DFT results

According to r2SCAN+rVV10, the reaction O-Sn(NMe2)3* + H2O2 → O-Sn(NMe2)2(OOH)* + HNMe2 (co-reactant's ligand exchange; following O-H* + Sn(NMe2)4 → O-Sn(NMe2)3* + HNMe2; the grafted Sn is bonded to one O of the surface) on (101) face of α-cristobalite (SiO₂) bearing 4.9 single silanols (≡Si–OH) per square nanometre (1.63 nm² surface cell) (remark: charges from the smooth valence density) has an effective Bader charge at the TS geometry of the Sn atom taking part in the reaction of 2.23 e and an effective Bader charge at the TS geometry of the N atom taking part in the reaction of -1.25 e.